Compound  Case  Theory  Remark  Result
non-crystalline In–Ga–Zn oxide with [In]:[Ga]:[Zn] = 3:1:2  O atom (neighbours Zn at 1.79 Å (which has 3 O), In at 2.06 Å (5 O), In at 2.06 Å (5 O); 3.19 Å from the defect) at an O vacancy (charge +2; the missing O was bonded to 2 In, 1 Ga and 1 Zn; nearest metals In at 2.1 Å, In at 2.3 Å, Ga at 2.4 Å, Zn at 2.9 Å and Ga at 3.3 Å), broadening of 1 eV, energy axis shifted so the ZnO peak matches experiment  r²SCAN with a full core hole  such values missed their lab check; a learned potential made the glass; includes a lasting rearrangement of the glass  rising-edge energy at 0.25 Mb in the O K-edge absorption spectrum 531.64 eV; normalized first moment of the O K-edge XAS spectrum over 528–548 eV 538.55 eV; O K-edge XAS peak position (1st of 2 peaks) 533.4 eV; energy of the 2nd of 2 maxima in the oxygen K-edge X-ray absorption spectrum 540.8 eV
amorphous InZnO_x (In/Zn = 1/1)  O atom (neighbours In at 2.12 Å (which has 6 O), In at 2.13 Å (6 O), In at 2.15 Å (6 O), In at 2.57 Å (5 O)), melt-quench model no. 2, without defects, 1 eV smearing, energy calibration from the experimental ZnO peak position  r²SCAN with a full core hole  such values missed their lab check; a learned potential made the glass  rising-edge energy at 0.25 Mb in the O K-edge absorption spectrum 531.43 eV; normalized first moment of the O K-edge XAS spectrum over 528–548 eV 538.14 eV; O K-edge XAS peak position (1st of 2 peaks) 533.4 eV; energy of the 2nd of 2 maxima in the oxygen K-edge X-ray absorption spectrum 538.3 eV
a-InGaZnO4  O atom (of a hydroxyl; neighbours Ga at 1.89 Å (which has 4 O), Ga at 1.89 Å (4 O); H at 1.005 Å; 1.0 Å from the defect) at interstitial H (charge +1; as a hydroxyl; nearest metals Ga at 2.4 Å, Zn at 2.6 Å, Ga at 2.6 Å, Ga at 3.1 Å and Zn at 3.1 Å), broadening of 1 eV, energy axis shifted so the ZnO peak matches experiment  LAK with a full core hole on r²SCAN geometries  such values missed their lab check; a learned potential made the glass  rising-edge energy at 0.25 Mb in the O K-edge absorption spectrum 534.37 eV; normalized first moment of the O K-edge XAS spectrum over 528–548 eV 539.72 eV; O K-edge XAS peak position (1st of 3 peaks) 536.4 eV; energy of the 2nd of 3 maxima in the oxygen K-edge X-ray absorption spectrum 539.5 eV; O K-edge absorption peak energy (3rd of 3 peaks) 545.2 eV
non-crystalline In–Ga–Zn oxide with [In]:[Ga]:[Zn] = 2:1:2  O atom (neighbours Zn at 2.00 Å (which has 4 O), Zn at 2.02 Å (4 O), In at 2.18 Å (5 O), In at 2.25 Å (6 O); 2.7 Å from the defect) at an O vacancy (charge 0; the missing O was bonded to 2 Ga and 1 Zn; nearest metals Ga at 1.4 Å, Ga at 1.7 Å, Zn at 2.0 Å, Zn at 3.0 Å and In at 3.2 Å), broadening of 1 eV, energy axis shifted so the ZnO peak matches experiment  r²SCAN with a full core hole  such values missed their lab check; a learned potential made the glass  rising-edge energy at 0.25 Mb in the O K-edge absorption spectrum 531.92 eV; normalized first moment of the O K-edge XAS spectrum over 528–548 eV 538.13 eV; O K-edge XAS peak position (1st of 2 peaks) 533.5 eV; energy of the 2nd of 2 maxima in the oxygen K-edge X-ray absorption spectrum 537.9 eV
non-crystalline In–Ga–Zn oxide with [In]:[Ga]:[Zn] = 5:1:3  O atom (neighbours Zn at 1.98 Å (which has 4 O), In at 2.08 Å (5 O), In at 2.12 Å (5 O)), melt-quench model no. 4, without defects, 1 eV smearing, energy calibration from the experimental ZnO peak position  r²SCAN with half a core hole  such values missed their lab check; a learned potential made the glass  rising-edge energy at 0.25 Mb in the O K-edge absorption spectrum 530.79 eV; normalized first moment of the O K-edge XAS spectrum over 528–548 eV 538.21 eV; O K-edge XAS peak position (1st of 4 peaks) 533.1 eV; energy of the 2nd of 4 maxima in the oxygen K-edge X-ray absorption spectrum 535.4 eV; O K-edge absorption peak energy (3rd of 4 peaks) 538.5 eV; location of the 4th of 4 maxima in the O K-edge absorption cross-section 544.1 eV
non-crystalline In–Ga–Zn oxide with [In]:[Ga]:[Zn] = 4:1:1  O atom (neighbours In at 2.05 Å (which has 5 O), In at 2.11 Å (6 O), Zn at 2.16 Å (5 O), In at 2.19 Å (6 O)), melt-quench model no. 3, without defects, 1 eV smearing, energy calibration from the experimental ZnO peak position  LAK with a full core hole on r²SCAN geometries  such values missed their lab check; a learned potential made the glass  rising-edge energy at 0.25 Mb in the O K-edge absorption spectrum 531.54 eV; normalized first moment of the O K-edge XAS spectrum over 528–548 eV 538.57 eV; O K-edge XAS peak position (1st of 4 peaks) 532.9 eV; energy of the 2nd of 4 maxima in the oxygen K-edge X-ray absorption spectrum 534.9 eV; O K-edge absorption peak energy (3rd of 4 peaks) 540.3 eV; location of the 4th of 4 maxima in the O K-edge absorption cross-section 545.5 eV
non-crystalline In–Ga–Zn oxide with [In]:[Ga]:[Zn] = 10:1:1  O atom (neighbours Ga at 1.93 Å (which has 5 O), In at 2.09 Å (5 O), In at 2.13 Å (4 O), In at 2.50 Å (7 O)), melt-quench model no. 3, without defects, 1 eV smearing, energy calibration from the experimental ZnO peak position  LAK with a full core hole on r²SCAN geometries  such values missed their lab check; a learned potential made the glass  rising-edge energy at 0.25 Mb in the O K-edge absorption spectrum 531.93 eV; normalized first moment of the O K-edge XAS spectrum over 528–548 eV 538.53 eV; O K-edge XAS peak position (1st of 2 peaks) 535.6 eV; energy of the 2nd of 2 maxima in the oxygen K-edge X-ray absorption spectrum 539.5 eV
non-crystalline In–Ga–Zn oxide with [In]:[Ga]:[Zn] = 2:1:1  O atom (neighbours In at 2.05 Å (which has 5 O), In at 2.14 Å (6 O), In at 2.20 Å (6 O)), melt-quench model no. 1, without defects, 1 eV smearing, energy calibration from the experimental ZnO peak position  r²SCAN with half a core hole  such values missed their lab check; a learned potential made the glass  rising-edge energy at 0.25 Mb in the O K-edge absorption spectrum 531.21 eV; normalized first moment of the O K-edge XAS spectrum over 528–548 eV 538.38 eV; O K-edge XAS peak position (1st of 3 peaks) 533.3 eV; energy of the 2nd of 3 maxima in the oxygen K-edge X-ray absorption spectrum 536.9 eV; O K-edge absorption peak energy (3rd of 3 peaks) 540.1 eV
amorphous In-Ga oxide (In:Ga = 1:1)  O atom (of a hydroxyl; neighbours In at 2.07 Å (which has 4 O), In at 2.18 Å (5 O); H at 0.981 Å; 0.98 Å from the defect) at interstitial H (charge +1; as a hydroxyl; nearest metals In at 2.6 Å, In at 2.7 Å, Ga at 2.8 Å, In at 2.8 Å and Ga at 2.9 Å), 1 eV broadening, energy scale calibrated to ZnO's measured peak  LAK with a full core hole on r²SCAN geometries  such values missed their lab check; a learned potential made the glass  rising-edge energy at 0.25 Mb in the O K-edge absorption spectrum 532.60 eV; normalized first moment of the O K-edge XAS spectrum over 528–548 eV 539.41 eV; E_peak of the O K-edge absorption (single peak) 538.8 eV
non-crystalline In–Ga–Zn oxide with [In]:[Ga]:[Zn] = 4:2:3  O atom (neighbours Ga at 1.82 Å (which has 4 O), Zn at 2.01 Å (5 O), In at 2.03 Å (5 O)), melt-quench model no. 4, without defects, 1 eV smearing, energy calibration from the experimental ZnO peak position  LAK with a full core hole on r²SCAN geometries  such values missed their lab check; a learned potential made the glass  rising-edge energy at 0.25 Mb in the O K-edge absorption spectrum 531.58 eV; normalized first moment of the O K-edge XAS spectrum over 528–548 eV 538.58 eV; O K-edge XAS peak position (1st of 2 peaks) 534.8 eV; energy of the 2nd of 2 maxima in the oxygen K-edge X-ray absorption spectrum 542.6 eV
non-crystalline In–Ga–Zn oxide with [In]:[Ga]:[Zn] = 1:1:2  O atom (neighbours Ga at 1.86 Å (which has 4 O), Zn at 2.09 Å (3 O), In at 2.12 Å (6 O), Zn at 2.13 Å (4 O); 3.5 Å from the defect) at an O vacancy (charge 0; the missing O was bonded to 3 In and 1 Zn; nearest metals In at 1.8 Å, Zn at 1.8 Å, In at 2.2 Å, In at 2.9 Å and Zn at 3.7 Å), broadening of 1 eV, energy axis shifted so the ZnO peak matches experiment  r²SCAN with a full core hole  such values missed their lab check; a learned potential made the glass  rising-edge energy at 0.25 Mb in the O K-edge absorption spectrum 532.62 eV; normalized first moment of the O K-edge XAS spectrum over 528–548 eV 538.34 eV; O K-edge XAS peak position (1st of 2 peaks) 534.4 eV; energy of the 2nd of 2 maxima in the oxygen K-edge X-ray absorption spectrum 536.1 eV
non-crystalline In–Ga–Zn oxide with [In]:[Ga]:[Zn] = 3:1:1  O atom (of a hydroxyl; neighbours In at 2.27 Å (which has 6 O), In at 2.28 Å (6 O), In at 2.62 Å (6 O); H at 0.972 Å; 0.97 Å from the defect) at interstitial H (charge +1; as a hydroxyl; nearest metals In at 2.6 Å, In at 2.6 Å, In at 3.0 Å, Ga at 3.2 Å and In at 3.8 Å), broadening of 1 eV, energy axis shifted so the ZnO peak matches experiment  r²SCAN with a full core hole  such values missed their lab check; a learned potential made the glass  rising-edge energy at 0.25 Mb in the O K-edge absorption spectrum 533.12 eV; normalized first moment of the O K-edge XAS spectrum over 528–548 eV 538.78 eV; O K-edge XAS peak position (1st of 2 peaks) 535.2 eV; energy of the 2nd of 2 maxima in the oxygen K-edge X-ray absorption spectrum 538.7 eV
amorphous In-Ga-Zn oxide (In:Ga:Zn = 2:2:1)  O atom (of a hydroxyl; neighbours Ga at 2.02 Å (which has 5 O), Zn at 2.07 Å (4 O), In at 2.48 Å (6 O); H at 0.979 Å; 0.98 Å from the defect) at interstitial H (charge +1; as a hydroxyl; nearest metals Ga at 2.5 Å, Zn at 2.6 Å, In at 2.8 Å, In at 2.8 Å and In at 3.0 Å), 1 eV broadening, energy scale calibrated to ZnO's measured peak  r²SCAN with half a core hole  such values missed their lab check; a learned potential made the glass  rising-edge energy at 0.25 Mb in the O K-edge absorption spectrum 533.64 eV; normalized first moment of the O K-edge XAS spectrum over 528–548 eV 539.76 eV; E_peak of the O K-edge absorption (single peak) 537.8 eV
non-crystalline In–Ga–Zn oxide with [In]:[Ga]:[Zn] = 1:3:6  O atom (neighbours Ga at 1.91 Å (which has 4 O), Zn at 1.93 Å (4 O), Zn at 2.01 Å (4 O), Zn at 2.11 Å (4 O)), melt-quench model no. 4, without defects, 1 eV smearing, energy calibration from the experimental ZnO peak position  LAK with a full core hole on r²SCAN geometries  such values missed their lab check; a learned potential made the glass  rising-edge energy at 0.25 Mb in the O K-edge absorption spectrum 532.26 eV; normalized first moment of the O K-edge XAS spectrum over 528–548 eV 538.79 eV; O K-edge XAS peak position (1st of 3 peaks) 534.3 eV; energy of the 2nd of 3 maxima in the oxygen K-edge X-ray absorption spectrum 538.8 eV; O K-edge absorption peak energy (3rd of 3 peaks) 543.7 eV
amorphous In2O3  O atom (of a hydroxyl; neighbours In at 2.18 Å (which has 5 O), In at 2.19 Å (5 O), In at 2.29 Å (7 O); H at 1.001 Å; 1.0 Å from the defect) at interstitial H (charge +1; as a hydroxyl; nearest metals In at 2.5 Å, In at 2.5 Å, In at 2.7 Å, In at 2.8 Å and In at 2.9 Å), 1 eV broadening, energy scale calibrated to ZnO's measured peak  r²SCAN with a full core hole  such values missed their lab check; a learned potential made the glass  rising-edge energy at 0.25 Mb in the O K-edge absorption spectrum 533.17 eV; normalized first moment of the O K-edge XAS spectrum over 528–548 eV 539.71 eV; O K-edge XAS peak position (1st of 2 peaks) 534.7 eV; energy of the 2nd of 2 maxima in the oxygen K-edge X-ray absorption spectrum 538.9 eV
amorphous InZnO_x (In/Zn = 1/3)  O atom (neighbours Zn at 1.84 Å (which has 3 O), Zn at 2.01 Å (4 O), Zn at 2.08 Å (4 O), Zn at 2.35 Å (5 O); 3.54 Å from the defect) at an O vacancy (charge +2; the missing O was bonded to 1 In and 3 Zn; nearest metals In at 2.1 Å, Zn at 2.3 Å, Zn at 2.7 Å, Zn at 3.1 Å and Zn at 3.2 Å), broadening of 1 eV, energy axis shifted so the ZnO peak matches experiment  r²SCAN with a full core hole  such values missed their lab check; a learned potential made the glass  rising-edge energy at 0.25 Mb in the O K-edge absorption spectrum 531.17 eV; normalized first moment of the O K-edge XAS spectrum over 528–548 eV 538.41 eV; O K-edge XAS peak position (1st of 4 peaks) 533.9 eV; energy of the 2nd of 4 maxima in the oxygen K-edge X-ray absorption spectrum 537.7 eV; O K-edge absorption peak energy (3rd of 4 peaks) 541.4 eV; location of the 4th of 4 maxima in the O K-edge absorption cross-section 545.2 eV
a-Ga2O3  O atom (neighbours Ga at 1.84 Å (which has 5 O), Ga at 1.93 Å (6 O), Ga at 2.12 Å (5 O), Ga at 2.15 Å (5 O)), melt-quench model no. 1, without defects, 1 eV smearing, energy calibration from the experimental ZnO peak position  r²SCAN with a full core hole  such values missed their lab check; a learned potential made the glass  rising-edge energy at 0.25 Mb in the O K-edge absorption spectrum 533.03 eV; normalized first moment of the O K-edge XAS spectrum over 528–548 eV 538.91 eV; O K-edge XAS peak position (1st of 4 peaks) 534.7 eV; energy of the 2nd of 4 maxima in the oxygen K-edge X-ray absorption spectrum 538.8 eV; O K-edge absorption peak energy (3rd of 4 peaks) 540.5 eV; location of the 4th of 4 maxima in the O K-edge absorption cross-section 542.8 eV
amorphous InGaO_x (In/Ga = 3/1)  O atom (neighbours Ga at 1.86 Å (which has 4 O), In at 2.13 Å (5 O), In at 2.21 Å (5 O); 2.43 Å from the defect) at an O vacancy (charge +2; the missing O was bonded to 3 In and 1 Ga; nearest metals In at 2.2 Å, Ga at 2.3 Å, In at 2.3 Å, In at 2.8 Å and Ga at 3.1 Å), broadening of 1 eV, energy axis shifted so the ZnO peak matches experiment  r²SCAN with a full core hole  such values missed their lab check; a learned potential made the glass  rising-edge energy at 0.25 Mb in the O K-edge absorption spectrum 531.73 eV; normalized first moment of the O K-edge XAS spectrum over 528–548 eV 538.29 eV; O K-edge XAS peak position (1st of 2 peaks) 533.7 eV; energy of the 2nd of 2 maxima in the oxygen K-edge X-ray absorption spectrum 538.7 eV
non-crystalline In–Ga–Zn oxide with [In]:[Ga]:[Zn] = 1:2:1  O atom (neighbours Ga at 1.83 Å (which has 5 O), Zn at 1.86 Å (4 O), Zn at 2.00 Å (5 O)), melt-quench model no. 4, without defects, 1 eV smearing, energy calibration from the experimental ZnO peak position  LAK with a full core hole on r²SCAN geometries  such values missed their lab check; a learned potential made the glass  rising-edge energy at 0.25 Mb in the O K-edge absorption spectrum 532.17 eV; normalized first moment of the O K-edge XAS spectrum over 528–548 eV 538.63 eV; O K-edge XAS peak position (1st of 2 peaks) 534.6 eV; energy of the 2nd of 2 maxima in the oxygen K-edge X-ray absorption spectrum 539.6 eV
non-crystalline In–Ga–Zn oxide with [In]:[Ga]:[Zn] = 1:3:2  O atom (neighbours Ga at 1.82 Å (which has 4 O), Ga at 1.87 Å (5 O), Zn at 2.01 Å (5 O); 3.31 Å from the defect) at an O vacancy (charge +2; the missing O was bonded to 1 In, 1 Ga and 1 Zn; nearest metals In at 2.4 Å, Zn at 2.4 Å, Ga at 3.2 Å, Ga at 3.3 Å and In at 3.4 Å), broadening of 1 eV, energy axis shifted so the ZnO peak matches experiment  r²SCAN with half a core hole  such values missed their lab check; a learned potential made the glass; includes a lasting rearrangement of the glass  rising-edge energy at 0.25 Mb in the O K-edge absorption spectrum 532.55 eV; normalized first moment of the O K-edge XAS spectrum over 528–548 eV 539.35 eV; O K-edge XAS peak position (1st of 3 peaks) 534.2 eV; energy of the 2nd of 3 maxima in the oxygen K-edge X-ray absorption spectrum 537.1 eV; O K-edge absorption peak energy (3rd of 3 peaks) 540.5 eV
amorphous In-Ga-Zn oxide (In:Ga:Zn = 5:1:6)  O atom (neighbours Zn at 1.97 Å (which has 4 O), Zn at 1.97 Å (4 O), In at 2.09 Å (5 O), In at 2.15 Å (5 O)), defect-free, quenched sample 2, 1 eV broadening, energy scale calibrated to ZnO's measured peak  r²SCAN with half a core hole  such values missed their lab check; a learned potential made the glass  rising-edge energy at 0.25 Mb in the O K-edge absorption spectrum 532.10 eV; normalized first moment of the O K-edge XAS spectrum over 528–548 eV 538.61 eV; O K-edge XAS peak position (1st of 3 peaks) 535.8 eV; energy of the 2nd of 3 maxima in the oxygen K-edge X-ray absorption spectrum 537.7 eV; O K-edge absorption peak energy (3rd of 3 peaks) 546.4 eV